{"compound": "the intermediate in the aqueous cleavage of the W-O bond of WO2(OH)-OWO2OH (a cluster model of WO3) by HF", "system": "1 further explicit water, etchant at 1 mol/L, a path on which the metal first binds the new group; at this point: with the bond whole and a new group other than water on the metal", "method": "ωB97M-V/SMD//B3LYP-D4", "W-O Wiberg bond order (bond to the leaving group)": 0.66, "intrinsic atomic orbital charge on the central W [e]": 2.10, "intrinsic atomic orbital charge on the leaving O [e]": -0.81, "W-F Wiberg bond order (new bond)": 0.62}
{"compound": "α-In2Se3-type Al2SeTe2 QL, atomic order Se-Al-Te-Al-Te (bottom first)", "system": "the polar form is the one with its fourfold metal below, in a form with the polarity reversed, on its own relaxed lattice", "method": "DFT-PBEsol", "remark": "not checked against measurements; rough, as the gap is nearly or fully closed; the gap closes away from the polar form, so it's sensitive to the k-mesh", "energy relative to the polar form [meV per 5-atom cell]": 75.19}
{"compound": "bare (001) surface of monoclinic HfO2", "system": "O atom (bonded to C, and to 2 Hf of the surface) of intact adsorbed CO2, coverage 0.95 per nm²", "method": "r²SCAN on r²SCAN+rVV10 geometries", "remark": "the surface is metastable, as it has a lower form", "Bader charge of O (ground state) [e]": -1.27, "Bader charge of O (with the core hole, counting its charge) [e]": -0.73, "adsorbate's gain of Bader electrons with the core hole (which overstates the charge transfer)": 0.37}
{"compound": "InAlP2 (space group P-4m2) in which Mg replaces 6.25% of the Al atoms (6.8×10²⁰ cm⁻³)", "system": "ordered alloy, periodic array of neutral dopants, at the undoped r2SCAN lattice, no spin-orbit coupling", "method": "TASK on r²SCAN geometries", "remark": "not checked against measurements", "number of free holes per dopant": 1}
{"compound": "bare RuAl(110)", "system": "ordered monolayer of the carboxylic acid C12H25NO2 (R-COOH → RCOO* + ½ H2, R = 11-aminoundecyl), 3.19 molecules per nm², 2 per cell", "method": "BEEF-vdW on rev-vdW-DF2 geometries", "remark": "not checked against measurements; r2SCAN+rVV10's magnetism here may be an artefact", "reaction energy per molecule (from the uncoated surface and the gas, negative if favourable) [eV]": -1.74, "work function of the uncoated surface [eV]": 4.91}
{"compound": "α-cristobalite SiO2(101) with a single-silanol density of 4.9 nm⁻²", "system": "band of the O-H stretch of weakly hydrogen-bonded OH bonded to Ru and Si (one mode per cell) at the reacting site after the step Ru(chd)(CO)3 → Ru(chd)(CO)2* + CO (chd = 1,3-cyclohexadiene), 1.6 nm² cell", "method": "DFT-PBEsol", "remark": "not checked against measurements; the product may have lower forms", "infrared intensity (per cell, field normal to the surface) [km/mol]": 1.2}
{"compound": "adsorbate-free Ir (111) facet", "system": "C atom (in C6H18N3Ti; bonded to 3 H and N; one of 6 alike) of the adsorbed product of the step Ti(NMe2)4 → Ti(NMe2)3* + NMe2*, coverage 0.98 per nm²", "method": "r²SCAN ΔSCF on r²SCAN+rVV10 geometries", "remark": "not checked against measurements; the product may have lower forms", "core-level C 1s binding-energy shift (relative to C bonded to 3 H and N in gaseous Ti(NMe2)4, a mean over 8 such atoms, after adding the adsorbate-free surface's work function) [eV]": 0.03, "initial-state part of the C 1s shift (relative to C bonded to 3 H and N in gaseous Ti(NMe2)4, a mean over 8 such atoms, after adding the adsorbate-free surface's work function) [eV]": 2.23, "final-state (screening) part of the C 1s shift (relative to C bonded to 3 H and N in gaseous Ti(NMe2)4, a mean over 8 such atoms, after adding the adsorbate-free surface's work function) [eV]": -2.20}
{"compound": "amorphous phase of Hf2Si2O5N2", "system": "reaction Si-O + HCl → Si-Cl + H-O of one molecule with one Si-O bond, at one 1.6 Å bond picked for a low transition state and for a low product, with the attacked Si bonded to 3 O and 1 N, and the leaving O to 1 Si and 1 Hf at an angle of 137° to the bond", "method": "transition-state theory on r²SCAN+rVV10", "remark": "not checked against measurements; a learned potential made the glass; may be several orders of magnitude too high; the search is unsure in glasses with a metal; the attacked bond doesn't fully break; a higher saddle may lie on the way; no tunnelling or back reaction", "log10 of the rate per bond in s⁻¹ (in equilibrium with the gas at 1 bar, 25 °C)": -4.1}